Calculated properties

At the binary-encounter-Bethe (BEB) theory on G0W0 levels//ωB97X-D3(BJ) level, gaseous AlMe2(tBu) (name: (tert-butyl)dimethylaluminium) (remark: not checked against measurements) shows an ionization rate constant K$_{iz}$ for Maxwellian electrons at T$_e$ = 2 eV of 5.8e-16 m³/s, an ionization rate constant K$_{iz}$ for Maxwellian electrons at T$_e$ = 3 eV of 4.7e-15 m³/s, an ionization rate constant K$_{iz}$ for Maxwellian electrons at T$_e$ = 5 eV of 3.1e-14 m³/s and an ionization rate constant K$_{iz}$ for Maxwellian electrons at T$_e$ = 10 eV of 1.6e-13 m³/s.
According to binary-encounter-Bethe (BEB) theory on G0W0 levels//ωB97X-D3(BJ), gaseous SnFI (name: fluoroiodotin) (remark: not checked against measurements) has an ionization rate constant K$_{iz}$ for Maxwellian electrons at T$_e$ = 2 eV of 5.2e-16 m³/s, an ionization rate constant K$_{iz}$ for Maxwellian electrons at T$_e$ = 3 eV of 3.7e-15 m³/s, an ionization rate constant K$_{iz}$ for Maxwellian electrons at T$_e$ = 5 eV of 2.1e-14 m³/s and an ionization rate constant K$_{iz}$ for Maxwellian electrons at T$_e$ = 10 eV of 9.1e-14 m³/s.
According to binary-encounter-Bethe (BEB) theory on G0W0 levels//ωB97X-D3(BJ), gaseous ZrCp2Me2 (name: bis(cyclopentadienyl)dimethylzirconium) (remark: not checked against measurements) has an ionization rate constant K$_{iz}$ for Maxwellian electrons at T$_e$ = 2 eV of 1.6e-15 m³/s, an ionization rate constant K$_{iz}$ for Maxwellian electrons at T$_e$ = 3 eV of 1.1e-14 m³/s, an ionization rate constant K$_{iz}$ for Maxwellian electrons at T$_e$ = 5 eV of 6e-14 m³/s and an ionization rate constant K$_{iz}$ for Maxwellian electrons at T$_e$ = 10 eV of 2.8e-13 m³/s.
According to binary-encounter-Bethe (BEB) theory on G0W0 levels//ωB97X-D3(BJ), gaseous MoCl(OEt) (name: chloro(ethoxo)molybdenum) (remark: not checked against measurements) has an ionization rate constant K$_{iz}$ for Maxwellian electrons at T$_e$ = 2 eV of 7.1e-16 m³/s, an ionization rate constant K$_{iz}$ for Maxwellian electrons at T$_e$ = 3 eV of 4.8e-15 m³/s, an ionization rate constant K$_{iz}$ for Maxwellian electrons at T$_e$ = 5 eV of 2.7e-14 m³/s and an ionization rate constant K$_{iz}$ for Maxwellian electrons at T$_e$ = 10 eV of 1.3e-13 m³/s.